| crystal | symmetry | method | result |
|---|---|---|---|
| Ba2Cu3O5 | No. 71 | DFT-r2SCAN | RMS atomic displacement (O, a axis, 298 K) 0.097 Å; rms vibrational amplitude of O in the b direction at 298 K 0.087 Å; O c-axis RMS displacement at 298 K 0.108 Å |
| NbSeI | No. 160 | r²SCAN+rVV10 | Nb c-axis RMS displacement at 298 K 0.084 Å; rms displacement of Nb perpendicular to c at 298 K 0.081 Å; Se c-axis RMS displacement at 298 K 0.092 Å; rms displacement of Se perpendicular to c at 298 K 0.092 Å; I c-axis RMS displacement at 298 K 0.090 Å; rms displacement of I perpendicular to c at 298 K 0.093 Å |
| NaErO2 | C2/c | DFT-r2SCAN | RMS atomic displacement (O, a axis, 298 K) 0.074 Å; rms vibrational amplitude of O in the b direction at 298 K 0.073 Å; O c-axis RMS displacement at 298 K 0.076 Å |
| CoGaCrO4 | P4122 | r²SCAN+U | Co c-axis RMS displacement at 298 K 0.067 Å; rms displacement of Co perpendicular to c at 298 K 0.067 Å; Ga c-axis RMS displacement at 298 K 0.062 Å; rms displacement of Ga perpendicular to c at 298 K 0.061 Å; Cr c-axis RMS displacement at 298 K 0.056 Å; rms displacement of Cr perpendicular to c at 298 K 0.056 Å |